formula	space group	system	theory	result	lab value
molybdenum(VI) sulfide	No. 74	(001) biaxial strain, ε = -2%	CHGNet 0.3.0 (machine-learned potential)	wavenumber of the lowest-lying optical phonon at the Brillouin zone centre (negative if imaginary) -256.1 cm^-1	-
ZnWO4	P2/c	-1.2% uniaxial strain along [001]	r2SCAN	wavenumber of the lowest-lying optical phonon at the Brillouin zone centre (negative if imaginary) 87.41 cm^-1; mean clamped-ion dielectric constant 4.880; direction-averaged n(0) 2.209	unstrained ZnWO4 (P2/c): refractive index 2.2
Al3B2P4Sb	R3m	-	r2SCAN	wavenumber of the lowest-lying optical phonon at the Brillouin zone centre (negative if imaginary) 44.03 cm^-1	-
ordered Si0.5Ge0.1Sn0.4	No. 119	-	PBEsol+D3(BJ)	wavenumber of the lowest-lying optical phonon at the Brillouin zone centre (negative if imaginary) 51.88 cm^-1	-
iron monoboride	No. 187	-	PBEsol	wavenumber of the lowest-lying optical phonon at the Brillouin zone centre (negative if imaginary) 580.3 cm^-1	-
ordered InSe0.75S0.25	No. 8	-	rVV10	wavenumber of the lowest-lying optical phonon at the Brillouin zone centre (negative if imaginary) 39.15 cm^-1	-
V2WIn	No. 123	-	r2SCAN	wavenumber of the lowest-lying optical phonon at the Brillouin zone centre (negative if imaginary) 123.2 cm^-1	-
Cs2SbOF5	No. 107	-	PBEsol	wavenumber of the lowest-lying optical phonon at the Brillouin zone centre (negative if imaginary) 28.04 cm^-1; mean clamped-ion dielectric constant 2.225; direction-averaged n(0) 1.492; extraordinary minus ordinary refractive index 0.013	-